First-principles data

## Sc3RhIn3Sn2 in P-62m, (10-10) surface, 19.0 Å film
PET-OMAD-S (machine-learned potential) results
surface energy per unit area: 0.87 J/m^2

## Rb2N3I (100) surface in P4/mbm, 6.2 Å film
MS1 results
remark: doubtful: it includes the strain energy of another functional's geometry
surface energy per unit area: 0.14 J/m^2

## RhCo4Ga5 (110) surface in P4/mmm, 8.2 Å film
r²SCAN results
remark: doubtful
surface energy per unit area: 1.54 J/m^2

## CeCoSb2 in P4/nmm, (101) surface, 7.8 Å film
LDA results
remark: doubtful: it includes the strain energy of another functional's geometry
surface energy per unit area: 0.96 J/m^2